Compound; Space group; Theory; Total magnetic moment per atom [μ_B/atom]
Ca₂PtH₄; #139; r²SCAN; 0.0
Ag₂YBiS₄; #166; r²SCAN; 0.0
Bi2IBr; C2/m; r2SCAN+rVV10; 0.0
AgCuZrSe3; Pmma; r²SCAN; 0.0
ordered Sr₀.₂₅Ca₀.₇₅Bi; #221; r²SCAN; 0.0
KInBr₃; #148; optB86b-vdW; 0.0
LiLuTe₂; #156; r2SCAN+rVV10; 0.0
InTe; #194; LDA; 0.0
Sr₃CaHfO₆; #167; r²SCAN; 0.0
SrPd₉Sb₂P₃; #194; r²SCAN; 0.0
NaNbSe₂; #194; r2SCAN+rVV10; 0.0
BaHfP₂; #166; HSE06; 0.0
CaCuTeI; #156; HSE06+D3; 0.0
ordered Ag₂I₀.₅Cl₂.₅; #12; r²SCAN; 0.0
Sr₂SnSe₄; #227; r2SCAN+rVV10; 0.0
Ba₂AlSbO₆; #225; HSE06; 0.0